Computed values

formula & system & theory & remark & result \\
\hline
bare (001) surface of C54-TiSi$_{2}$ & Ti atom (in Cl3Ti; bonded to 3 Cl, and to 2 Si and 2 Ti of the surface) of reacted TiCl4 (split into Cl3Ti (on Si and Ti) and Cl (on Ti)), θ = 0.64 nm⁻² & r2SCAN ΔSCF on r2SCAN+rVV10 geometries & its lab check passed, but had no case like this; the thin slab distorts; the surface is metastable, as it has a lower form; its calibration, in a metal, may not carry over; other products may be lower; less sure for a transition metal in a compound & Ti 2p3/2 binding energy (referenced to the Fermi level, calibrated to one measured line) 454.41 eV \\
TiN(001)/amorphous HfO$_{2}$/TiN(001) with an excess of 5.2 O atoms nm⁻² & Ti atom (bonded to 6 N at 1.74 to 2.55 Å; bonded to the added N; 0.3 Å outside the electrode's outer plane) at N on O's site (2.1 Å into the amorphous HfO2 from the electrode's outer plane) in a stack & LAK ΔSCF on r2SCAN geometries & atoms' shifts narrowly missed their lab check; one small model of the interface; the stack has a lower, rebuilt form & Ti 2p3/2 binding energy relative to the Fermi level, calibrated to one measured line 455.07 eV; Ti 2p XPS chemical shift from the mean line of the electrode interior in the defect-free stack 0.14 eV \\
hydroxylated anatase TiO2(001), with 4.7 terminal OH per nm² & surface Ti atom (bonded to 4 O, and to O of the adsorbate; 1.5 Å below the adsorbate-free surface's top heavy atom) beside the adsorbed product of the step OH* + CF3COOH → O2CCF3* + H2O, coverage 0.78 per nm² & r2SCAN ΔSCF on r2SCAN+rVV10 geometries & its lab check passed, but had no case like this; the real surface's full reconstruction is left out; its calibration, in a metal, may not carry over; the product may have lower forms; less sure for a transition metal in a compound & Ti 2p3/2 binding energy (referenced to the vacuum level of the adsorbate-free surface, calibrated to one measured line) 463.43 eV \\
bare α-Al2O3(0001) & Ti atom (bonded to 4 O, and to 3 O of the surface) of intact adsorbed Ti(OiPr)4, coverage 0.73 per nm² & PBEsol ΔSCF on r2SCAN+rVV10 geometries & its lab check passed, but had no case like this; its calibration, in a metal, may not carry over; less sure, as electrons probably drifted into a level that the hole pulls down; less sure for a transition metal in a compound & Ti 2p3/2 binding energy (referenced to the vacuum level of the adsorbate-free surface, calibrated to one measured line) 462.99 eV \\
clean TiN(100) & surface Ti atom (bonded to 5 N, and to F of the adsorbate; 0.1 Å above the adsorbate-free surface's top heavy atom) beside reacted HF (split into F (on Ti) and H (on Ti)), θ = 0.86 nm⁻² & RPBE ΔSCF on r2SCAN+rVV10 geometries & its lab check passed, but had no case like this; its calibration, in a metal, may not carry over; other products may be lower & Ti 2p3/2 binding energy (referenced to the Fermi level, calibrated to one measured line) 455.58 eV \\
orthorhombic Hf$_{0.5}$Zr$_{0.5}$O$_{2}$ sandwiched between two TiN(111) electrodes & Ti atom (bonded to 6 N at 2.11 to 2.14 Å; 2.4 Å into the electrode from the electrode's outer plane that the polarization points towards) in a stack & LAK ΔSCF on r2SCAN geometries & atoms' shifts narrowly missed their lab check; one small model of the interface; the stack's own moments are left out & Ti 2p3/2 binding energy relative to the Fermi level, calibrated to one measured line 455.01 eV; ΔE$_{B}$(Ti 2p) relative to the mean line inside the electrode 0.03 eV \\
2×1-reconstructed Si(100) slab with both atoms of every dimer singly H-terminated & Ti atom (in C6H18N3Ti; bonded to 3 N, and to Si of the surface) of the adsorbed product of the step Si-H* + Ti(NMe2)4 → Si-Ti(NMe2)3* + HNMe2, θ = 0.85 nm⁻² & HSE06 ΔSCF on r2SCAN+rVV10 geometries & its lab check passed, but had no case like this; its calibration, in a metal, may not carry over; the product may have lower forms; less sure for a transition metal in a compound & Ti 2p3/2 binding energy (referenced to the vacuum level of the adsorbate-free surface, calibrated to one measured line) 460.13 eV \\
clean NiAl(110) & Ti atom (in I3Ti; bonded to 3 I, and to Ni of the surface) of reacted TiI4 (split into I3Ti (on Ni) and I (on Al and Ni)), θ = 1.08 nm⁻² & PBEsol ΔSCF on r2SCAN+rVV10 geometries & its lab check passed, but had no case like this; its calibration, in a metal, may not carry over; other products may be lower; less sure for a transition metal in a compound & Ti 2p3/2 binding energy (referenced to the Fermi level, calibrated to one measured line) 454.80 eV \\
monoclinic ZrO$_{2}$(010) sandwiched between TiN(001) electrodes with an excess of 5.5 O atoms/nm² & Ti atom (bonded to 3 O at 1.89 to 2.07 Å and 4 N at 2.16 to 2.41 Å; 0.7 Å outside the electrode's outer plane) in a stack & LAK ΔSCF on r2SCAN geometries & atoms' shifts narrowly missed their lab check; one small model of the interface & Ti 2p3/2 binding energy relative to the Fermi level, calibrated to one measured line 456.48 eV; ΔE$_{B}$(Ti 2p) relative to the mean line inside the electrode 1.56 eV \\
m-phase HfO$_{2}$(001) contacted on both sides by Ti$_{3}$AlC(001) & Ti atom (bonded to 2 C at 2.09 to 2.10 Å and 4 Al at 2.78 to 2.99 Å; 4.1 Å into the electrode from the electrode's outer plane) in a stack & PBEsol ΔSCF on r2SCAN geometries & atoms' shifts narrowly missed their lab check; one small model of the interface; the stack's own moments are left out & Ti 2p3/2 binding energy relative to the Fermi level, calibrated to one measured line 454.63 eV; ΔE$_{B}$(Ti 2p) relative to the mean line inside the electrode 0.05 eV; initial-state contribution to the Ti 2p core-level shift relative to the mean line inside the electrode 0.05 eV; final-state term of ΔE$_{B}$(Ti 2p) relative to the mean E$_{B}$ in the electrode interior 0.00 eV \\
pair of (001) TiN electrodes separated by amorphous HfO$_{2}$ and amorphous SiO$_{2}$ (stack enriched in O by 1.7 atoms/nm²) & Ti atom (bonded to 6 N at 2.09 to 2.13 Å; 4.2 Å into the electrode from the electrode's outer plane against the amorphous SiO2) in a stack & PBEsol ΔSCF on r2SCAN geometries & atoms' shifts narrowly missed their lab check; one small model of the interface & Ti 2p3/2 binding energy relative to the Fermi level, calibrated to one measured line 455.57 eV; ΔE$_{B}$(Ti 2p) relative to the mean line inside the electrode 0.00 eV; initial-state contribution to the Ti 2p core-level shift relative to the mean line inside the electrode 0.00 eV; final-state term of ΔE$_{B}$(Ti 2p) relative to the mean E$_{B}$ in the electrode interior 0.00 eV \\